First-principles data

lone vanadium adatom on suspended monolayer 1H-MoSe2 with one Mo vacancy and its entire first Se coordination shell of six atoms also vacant (at the energy maximum along the penetration reaction coordinate) was studied in r2SCAN+rVV10 (remark: the spin state depends on the k-mesh; the top is a crossing of two electronic states), where its Hirshfeld moment of V equals 2.38 μB and its net spin moment equals 5 μB.